Crystal, Space group, Case, Functional, Remark, Result
CaPd2Ga, R-3m, -, r2SCAN, -, Pd 4d orbital occupancy per atom 9.5; mean energy of the filled palladium 4d states measured from the Fermi level -3.18 eV; Ga 4s orbital occupancy per atom 1.3; mean energy of the filled gallium 4s states measured from the Fermi level -6.70 eV; Ga 4p orbital occupancy per atom 2.4; mean energy of the filled gallium 4p states measured from the Fermi level -2.94 eV
WC-type NbN, -, -, r2SCAN, -, Im ε_inter at ħω = 0.5 eV 7.9; Im ε_inter at ħω = 0.75 eV 7.6; Im ε_inter at ħω = 1 eV 6.7; Im ε_inter at ħω = 1.25 eV 6.6; Im ε_inter at ħω = 1.5 eV 8.2; Im ε_inter at ħω = 2 eV 11
LaNiZnN, P4/nmm, -, r2SCAN, -, elastic stiffness constant C11 176 GPa; elastic stiffness constant C12 71.1 GPa; elastic stiffness constant C13 94.0 GPa; elastic stiffness constant C33 204 GPa; elastic stiffness constant C44 48.9 GPa; elastic stiffness constant C66 44.1 GPa
Mg3Au2Ge, P4/mmm, -, r2SCAN, -, Im ε_inter at ħω = 0.5 eV 45; Im ε_inter at ħω = 0.75 eV 41; Im ε_inter at ħω = 1 eV 44; Im ε_inter at ħω = 1.25 eV 31; Im ε_inter at ħω = 1.5 eV 21; Im ε_inter at ħω = 2 eV 7.5
Ba3PN, Pmc2_1, -, r2SCAN+rVV10, -, mean Bader basin volume V_Bader of Ba 29.3 Å³; mean Bader basin volume V_Bader of P 45.9 Å³; mean Bader basin volume V_Bader of N 20.5 Å³
La4NiCo3O12, P-1, -, HSE06, -, calculated band-gap energy 1.64 eV
Au4Al2Sn, R-3m, -, r2SCAN, -, formation energy from the elements -0.23 eV per atom
Ti3Ta, Pmm2, -, r2SCAN, -, plasma frequency ωp 3.97 eV; root-mean-square Fermi velocity 3.03 ×10⁵ m/s; λ × ρ0 10.3 ×10⁻¹⁶ Ω m²; smallest principal plasma frequency 3.34 eV; maximum plasma energy ħω_p 4.47 eV; ρλ along the most favorable axis 8.07 ×10⁻¹⁶ Ω m²
Zr3Co2RuGa3, P-62m, 99Ru Mössbauer spectrum, r2SCAN, -, Ru Mössbauer isomer shift with respect to ruthenium metal -0.34 mm/s; Ru quadrupole coupling constant 1.13 mm/s; EFG tensor eigenvalue Vzz for Ru 14.6 ×10²¹ V/m²; asymmetry parameter of the electric field gradient at Ru 0.00
C16H8N6, P2_1/c, -, r2SCAN+rVV10 shifted to the HSE06 gap, -, static refractive index n(0) 1.88; clamped-ion dielectric permittivity ε(∞) 3.55; 589 nm refractive index 1.97; birefringence in the long-wavelength limit 0.471; Δn at 589 nm 0.547; Abbe's number 13
NaV(HPO4)2, C2/c, -, r2SCAN+U, -, elastic stiffness constant C11 64.7 GPa; elastic stiffness constant C12 87.8 GPa; elastic stiffness constant C13 28.7 GPa; elastic stiffness constant C22 173 GPa; elastic stiffness constant C23 48.0 GPa; elastic stiffness constant C33 181 GPa
Cu3Mn2F12·12H2O, P-1, -, r2SCAN+U shifted to the HSE06 gap, -, direct absorption edge (α = 1 μm⁻¹) 3.93 eV; calculated absorption threshold measured from the band-gap energy 0.23 eV; direct absorption edge (α = 10 μm⁻¹) 3.98 eV; 589 nm absorption coefficient due to k-conserving transitions 0.00 per μm; η_max of an ideal 0.5 μm thick solar cell (direct transitions only) 0.1 %
Na2Cd(SO4)2·4H2O, P21/c, -, r2SCAN shifted to the HSE06 gap, -, static refractive index n(0) 1.53; clamped-ion dielectric permittivity ε(∞) 2.34; 589 nm refractive index 1.54; birefringence in the long-wavelength limit 0.010; Δn at 589 nm 0.011; Abbe's number 79
Sc3Zn2In4, C2/m, -, r2SCAN, "metallic, and in good metals electrons carry most of the heat", bulk/shear modulus ratio 1.60; vl 4.66 km s⁻¹; transverse sound velocity 2.72 km s⁻¹; Debye sound velocity vD 3.02 km s⁻¹; Debye temperature 327 K; minimum lattice thermal conductivity κ_min 0.74 W m⁻¹ K⁻¹
VOF2, P1, -, HSE06, -, calculated band-gap energy 2.96 eV
Sr3PdGe3, C2/m, -, r2SCAN, -, plasma frequency ωp 2.52 eV; root-mean-square Fermi velocity 4.09 ×10⁵ m/s; λ × ρ0 35.0 ×10⁻¹⁶ Ω m²; smallest principal plasma frequency 1.07 eV; maximum plasma energy ħω_p 3.44 eV; ρλ along the most favorable axis 19.8 ×10⁻¹⁶ Ω m²